1. gaseous MoCl(CO)3, name: tricarbonylchloromolybdenum: B2GP-PLYP-D3(BJ)//ωB97X-D3(BJ) (remark: not checked against measurements) vertical ionization energy 8.89 eV, adiabatic IP 8.51 eV, EA (vertical) 3.27 eV, adiabatic electron affinity Eea 3.69 eV, vertical photodetachment energy of the anion 4.01 eV
2. gaseous SnCl(NH2)3, name: triamidochlorotin: PBE0-D3(BJ)//ωB97X-D3(BJ) (remark: not checked against measurements) vertical ionization energy 9.50 eV, adiabatic IP 8.73 eV, adiabatic electron affinity Eea 0.83 eV, vertical photodetachment energy of the anion 2.28 eV
3. gaseous Al(tBu)3, name: tris(tert-butyl)aluminium: B2GP-PLYP-D3(BJ)//ωB97X-D3(BJ) vertical ionization energy 8.10 eV, adiabatic IP 7.42 eV
4. gaseous Al(OAc)3, name: tris(acetato)aluminium: ωB97M-V//ωB97X-D3(BJ) (remark: not checked against measurements) vertical ionization energy 11.14 eV, first adiabatic ionization energy (cation relaxes to a rearranged structure) 9.64 eV
5. gaseous HfCpF, name: (cyclopentadienyl)fluorohafnium: r²SCAN-D4//ωB97X-D3(BJ) (remark: not checked against measurements; not a one-electron transition, so may not be a spectrum's first strong band) vertical ionization energy 6.86 eV
6. gaseous GeMe2F2, name: difluorodimethylgermane: CCSD(T)//ωB97X-D3(BJ) (remark: not checked against measurements) vertical ionization energy 11.48 eV, adiabatic IP 10.63 eV
7. gaseous Zn(OH)(acac), name: (acetylacetonato)(hydroxo)zinc: ωB97M-V//ωB97X-D3(BJ) (remark: not checked against measurements) vertical ionization energy 9.03 eV, adiabatic IP 8.57 eV, adiabatic electron affinity Eea 0.33 eV, vertical photodetachment energy of the anion 0.63 eV
8. gaseous RhFCl2, name: dichlorofluororhodium: PBE0-D3(BJ)//ωB97X-D3(BJ) (remark: not checked against measurements) vertical ionization energy 10.44 eV, EA (vertical) 3.41 eV
9. gaseous InBr3, name: indium tribromide: B2GP-PLYP-D3(BJ)//ωB97X-D3(BJ) (remark: not checked against measurements) vertical ionization energy 10.82 eV, adiabatic IP 10.15 eV, EA (vertical) 1.28 eV, adiabatic electron affinity Eea 2.42 eV, vertical photodetachment energy of the anion 3.33 eV
10. gaseous RuCl2Br, name: bromodichlororuthenium: B2GP-PLYP-D3(BJ)//ωB97X-D3(BJ) (remark: not checked against measurements) vertical ionization energy 9.30 eV, EA (vertical) 2.93 eV, adiabatic electron affinity Eea 3.62 eV, vertical photodetachment energy of the anion 4.15 eV
11. gaseous ZnEt2(PMe3), name: diethyl(trimethylphosphine)zinc: PBE0-D3(BJ)//ωB97X-D3(BJ) (remark: not checked against measurements) vertical ionization energy 7.43 eV, adiabatic IP 6.54 eV
12. gaseous GeCl2(NHMe2), name: dichloro(dimethylamine)germanium: PBE0-D3(BJ)//ωB97X-D3(BJ) (remark: not checked against measurements) vertical ionization energy 8.83 eV, adiabatic IP 8.23 eV, EA_ad (anion is a loosely bound fragment complex) 0.69 eV, anion VDE (anion is a weakly bound complex of fragments) 2.80 eV
13. gaseous BH3(CO), name: carbonyltrihydridoboron: ωB97M-V//ωB97X-D3(BJ) (remark: not checked against measurements) vertical ionization energy 12.27 eV, first adiabatic ionization energy (cation relaxes to a rearranged structure) 10.55 eV, adiabatic electron affinity Eea 0.11 eV, vertical photodetachment energy of the anion 1.32 eV
14. gaseous TiHF, name: fluorohydridotitanium: CCSD(T)//ωB97X-D3(BJ) (remark: not checked against measurements) vertical ionization energy 7.85 eV, adiabatic IP 7.61 eV, EA (vertical) 0.73 eV
15. gaseous SiF(OSiH3), name: fluoro(siloxo)silicon: B2GP-PLYP-D3(BJ)//ωB97X-D3(BJ) (remark: not checked against measurements) vertical ionization energy 10.20 eV, adiabatic IP 9.37 eV, adiabatic electron affinity Eea 0.19 eV, vertical photodetachment energy of the anion 0.50 eV
16. gaseous InBr3(SMe2), name: tribromo(dimethyl sulfide)indium: B2GP-PLYP-D3(BJ)//ωB97X-D3(BJ) (remark: not checked against measurements) vertical ionization energy 10.08 eV, EA (vertical) 0.42 eV, adiabatic electron affinity Eea 1.61 eV, vertical photodetachment energy of the anion 2.65 eV
17. gaseous ScOF, name: fluorooxoscandium: ωB97M-V//ωB97X-D3(BJ) (remark: not checked against measurements) vertical ionization energy 9.98 eV, adiabatic IP 9.27 eV, EA (vertical) 1.03 eV, adiabatic electron affinity Eea 1.11 eV, vertical photodetachment energy of the anion 1.17 eV
18. gaseous RuF5, name: ruthenium pentafluoride: r²SCAN-D4//ωB97X-D3(BJ) (remark: not checked against measurements) vertical ionization energy 12.16 eV, adiabatic IP 11.71 eV, EA (vertical) 3.33 eV
19. gaseous TeH(iPr), name: hydrido(isopropyl)tellurium: ωB97M-V//ωB97X-D3(BJ) (remark: not checked against measurements) vertical ionization energy 8.13 eV, adiabatic IP 8.08 eV, EA_ad (anion is a loosely bound fragment complex) 0.14 eV
20. gaseous CBr2I, name: dibromoiodomethyl radical: PBE0-D3(BJ)//ωB97X-D3(BJ) (remark: not checked against measurements) vertical ionization energy 7.88 eV, EA (vertical) 1.04 eV, adiabatic electron affinity Eea 2.22 eV, vertical photodetachment energy of the anion 3.11 eV
21. gaseous FeCpH(CO), name: carbonyl(cyclopentadienyl)hydridoiron: ωB97M-V//ωB97X-D3(BJ) (remark: not checked against measurements) vertical ionization energy 7.86 eV, first adiabatic ionization energy (cation relaxes to a rearranged structure) 6.90 eV, EA (vertical) 0.80 eV, adiabatic electron affinity Eea 0.99 eV, vertical photodetachment energy of the anion 1.15 eV
22. gaseous Cr(CO)3, name: tricarbonylchromium: ωB97M-V//ωB97X-D3(BJ) (remark: a ground state's spin is unsure) vertical ionization energy 6.44 eV, adiabatic IP 5.70 eV
23. gaseous SnH3(NHtBu), name: (tert-butylamido)trihydridotin: B2GP-PLYP-D3(BJ)//ωB97X-D3(BJ) (remark: not checked against measurements) vertical ionization energy 8.37 eV, adiabatic IP 7.75 eV
24. gaseous NiCl(OH), name: chloro(hydroxo)nickel: B2GP-PLYP-D3(BJ)//ωB97X-D3(BJ) (remark: not checked against measurements; an electronic state is unsure) vertical ionization energy 11.30 eV